[rev-vdW-DF2] Mo(PhEt) adsorbed on Mo(321), PhEt: ethylbenzene: q_ads (Bader) = -1.24 e, ΔΦ (after minus before adsorption) at one adsorbate per 1.11 nm² = -0.78 eV, top harmonic vibrational frequency of the adsorbed species = 3076 cm⁻¹
[r2SCAN+rVV10] SiMe3Cl adsorbed on GaN(0001), with OH on three in four of the top Ga atoms and H2O on the rest, coverage 0.95 per nm², intact (remark: the slab has an unscreened polarization field; the surface is metastable, as it has a lower form; at best metastable, as a reacted form is lower in r2SCAN+rVV10): adsorbate net charge from Bader analysis = 0.02 e, vacuum level shift ΔE_vac due to adsorption = -0.41 eV
[rev-vdW-DF2] adsorbed NH2 on Ru(0001) with preadsorbed O at 5.9 atoms/nm², surface cell area 1.02 nm²: q_ads (Bader) = -0.29 e, ΔΦ (after minus before adsorption) = -0.38 eV, top harmonic vibrational frequency of the adsorbed species = 3418 cm⁻¹
[rev-vdW-DF2] SiHBr2/Mo3Si(110) (Si-terminated): q_ads (Bader) = -0.40 e, ΔΦ (after minus before adsorption) at one adsorbate per 1.35 nm² = 0.10 eV, top harmonic vibrational frequency of the adsorbed species = 2080 cm⁻¹
[rev-vdW-DF2] Br(ads) on tetragonal MoSi2(112) with Si termination and 12.1 O(ads) per nm² already present, surface cell area 1.24 nm² (remark: the surface itself rearranges; the layer has a lower arrangement that the search missed; may include a further rebuilding of the surface): q_ads (Bader) = -0.63 e, ΔΦ (after minus before adsorption) = 0.18 eV, top harmonic vibrational frequency of the adsorbed species = 200 cm⁻¹
[r2SCAN+rVV10] C2H4 adsorbate on dimerized Si0.5Ge0.5(100), 2×1 reconstruction, every dimer atom carrying exactly one H, coverage 0.82 × 10¹⁴ cm⁻², molecular state (remark: one random arrangement of the alloy; at best metastable, as a reacted form is lower in r2SCAN+rVV10): adsorbate net charge from Bader analysis = -0.01 e, vacuum level shift ΔE_vac due to adsorption = -0.06 eV
[rev-vdW-DF2] RuH2(PF3)3 on CsCl-type RuSi(110) terminated by both Ru and Si: q_ads (Bader) = -0.37 e, ΔΦ (after minus before adsorption) at one adsorbate per 1.7 nm² = 0.06 eV, top harmonic vibrational frequency of the adsorbed species = 1338 cm⁻¹
[r2SCAN+rVV10] SiMe3Cl adsorbed on chlorinated rutile TiO2(110), with 2.6 terminal Cl and 2.6 bridging Cl per nm², coverage 0.87 per nm², intact: adsorbate net charge from Bader analysis = 0.06 e, vacuum level shift ΔE_vac due to adsorption = -0.85 eV
[r2SCAN+rVV10] Si(OEt)4 adsorbed on bare amorphous InGaZnO4, coverage 0.86 × 10¹⁴ cm⁻², molecular state (remark: one small patch, and a learned potential made the glass; at best metastable, as a reacted form is lower in r2SCAN+rVV10): adsorbate net charge from Bader analysis = 0.18 e, vacuum level shift ΔE_vac due to adsorption = -1.06 eV
[r2SCAN+rVV10] hexafluorobutadiene adsorbed on bare AlN(10-10), coverage 1.08 × 10¹⁴ cm⁻², molecular state (remark: at best metastable, as a reacted form is lower in r2SCAN+rVV10): adsorbate net charge from Bader analysis = -0.68 e, vacuum level shift ΔE_vac due to adsorption = 0.40 eV
[rev-vdW-DF2] CHCHO adsorbed on Cu(111): q_ads (Bader) = -0.75 e, ΔΦ (after minus before adsorption) at one adsorbate per 0.9 nm² = -0.16 eV, top harmonic vibrational frequency of the adsorbed species = 2928 cm⁻¹
[r2SCAN+rVV10] OH adsorbed on bare GaAs(110), coverage 0.74 per nm², intact: adsorbate net charge from Bader analysis = -0.65 e, vacuum level shift ΔE_vac due to adsorption = 0.27 eV, absolute value of the Hirshfeld magnetic moment on the adsorbate = 0.01 Bohr magnetons